DFT results

orthorhombic AgF2 | DFT (r2SCAN) (remark: doubtful: it includes the strain energy of another functional's geometry) | formation energy -1.32 eV/atom; vs lab value: formation enthalpy -87.3 kcal/mol (298 K)
ordered GeS0.5Se0.5 in Pmc21, #26 | DFT (LDA) (remark: doubtful: it includes the strain energy of another functional's geometry) | formation energy -0.28 eV/atom
PdNiGe in P4/nmm, #129 | DFT-PBE | formation energy -0.45 eV/atom
Ti2Sn3S10 in C2/m | vdW-DF-cx (remark: doubtful: it includes the strain energy of another functional's geometry) | formation energy -0.91 eV/atom
MoGeSi in P21/m, #11 | DFT (LDA) (remark: doubtful: it includes the strain energy of another functional's geometry) | formation energy -0.38 eV/atom
V2CN in P4/mmm, #123 | DFT-PBE | formation energy -0.75 eV/atom
ordered RbMgBr1.5I1.5 in P-6m2, #187 | BLYP+D3 | formation energy -2.01 eV/atom
CsZnBr3 in P63/mmc, #194 | RPBE | formation energy -1.56 eV/atom
collapsed tetragonal CaFe2As2 | optB88-vdW (remark: doubtful: it includes the strain energy of another functional's geometry) | formation energy -0.57 eV/atom
Zr2TiSe6 in C2/m, #12 | rev-vdW-DF2 | formation energy -1.28 eV/atom
ScAl5N6 in C2/m, #12 | LAK (remark: doubtful: it includes the strain energy of another functional's geometry) | formation energy -1.43 eV/atom
Ag2Al2Se3S in C2 | DFT-PBEsol | formation energy -0.61 eV/atom